{"formula": "Tl3InCr2Cl9", "sg": "P-3m1", "xc": "DFT-HSE06", "calculated Eg [eV]": 0.00}
{"formula": "Na2Zn3(SeO3)4·2H2O", "sg": "C2/c", "xc": "r2SCAN+rVV10", "in-plane conduction-band effective mass [m_0]": 5.3, "conduction-band density-of-states effective mass [m_0]": 4.5, "CB effective density of states at 300 K [per cm³]": 2.4e+20, "E_CB2 − E_CB1 [eV]": 0.00, "effective hole mass [m_0]": 5.5, "mh* (∥ layers) [m_0]": 7.4}
{"formula": "Tl2SrMgF6", "sg": "C2/m", "xc": "DFT-r2SCAN", "formation energy from the elements [eV/atom]": -3.14}
{"formula": "AgCo(SO4)2", "sg": "C2/m", "xc": "r2SCAN+U", "net magnetization [μB/atom]": 0.00}
{"formula": "Li2CaRhF8", "sg": "Cmmm", "xc": "DFT-r2SCAN", "calculated direct band gap [eV]": 0.52}
{"formula": "Sc6GeSb2Se3", "sg": "C2/m", "xc": "DFT-r2SCAN", "incompressibility [GPa]": 76}
{"formula": "AuAs", "sg": "P4_2/mmc", "xc": "DFT-HSE06", "calculated Eg [eV]": 0.00}
{"formula": "Bi2FeGaO6", "sg": "P1", "xc": "r2SCAN+U", "number of electrons in occupied 6s states per Bi atom": 1.7, "centroid of the occupied Bi 6s PDOS (E_VBM = 0) [eV]": -8.36, "number of electrons in occupied 6p states per Bi atom": 1.4, "centroid of the occupied Bi 6p PDOS (E_VBM = 0) [eV]": -3.48, "number of electrons in occupied 3d states per Fe atom": 5.7, "centroid of the occupied Fe 3d PDOS (E_VBM = 0) [eV]": -5.40}
{"formula": "Ba8In2Si", "sg": "C2/m", "xc": "DFT-r2SCAN", "mean atoms-in-molecules (AIM) basin volume for Ba [Å^3]": 38.6, "mean atoms-in-molecules (AIM) basin volume for In [Å^3]": 65.1, "mean atoms-in-molecules (AIM) basin volume for Si [Å^3]": 56.9}
{"formula": "Hf3MnCo2", "sg": "P4/mmm", "xc": "DFT-r2SCAN", "reflectance at 450 nm [%]": 51, "reflectance at 550 nm [%]": 48, "reflectance at 633 nm [%]": 46, "reflectance at 650 nm [%]": 46}
{"formula": "Sr2ErBiO6", "sg": "P21/c", "xc": "r2SCAN shifted to the HSE06 gap", "remark": "4f levels left out", "absorption threshold for vertical transitions at α = 1 μm⁻¹ [eV]": 4.14, "calculated absorption onset relative to the band gap [eV]": 0.35, "absorption threshold for vertical transitions at α = 10 μm⁻¹ [eV]": 4.35, "direct-transition absorption coefficient α(589 nm) [per μm]": 0.00, "ideal solar conversion efficiency of a 0.5 micron thick PV cell without phonon-assisted absorption [%]": 0.0}
{"formula": "Rb3CePa2Te6", "sg": "C2/m", "xc": "r2SCAN+rVV10", "Ce atomic magnetic moment μ(Ce) [μ_B]": 1.21, "Pa atomic magnetic moment μ(Pa) [μ_B]": 1.50}
{"formula": "Zr3FeB7", "sg": "Cmcm", "xc": "DFT-r2SCAN", "nearest-neighbour B–B distance [Å]": 1.76, "NN Fe–B separation [Å]": 2.22, "NN Zr–B separation [Å]": 2.48}
{"formula": "CuInUSe3", "sg": "Cmcm", "xc": "r2SCAN+rVV10", "cohesive energy per atom [eV/atom]": 4.42, "volumetric mass density [g/cc]": 7.09, "heat of formation with spin-orbit effects included [eV/atom]": -0.931}
{"formula": "Ca2CoNi2As3", "sg": "Immm", "xc": "DFT-r2SCAN", "net magnetization [μB/atom]": 0.09}
{"formula": "TiCoRuZn", "sg": "F-43m", "xc": "DFT-r2SCAN", "imaginary part of the dielectric constant due to interband transitions at 0.5 eV": 89, "imaginary part of the dielectric constant due to interband transitions at 0.75 eV": 32, "imaginary part of the dielectric constant due to interband transitions at 1 eV": 27, "imaginary part of the dielectric constant due to interband transitions at 1.25 eV": 43, "imaginary part of the dielectric constant due to interband transitions at 1.5 eV": 41, "imaginary part of the dielectric constant due to interband transitions at 2 eV": 21}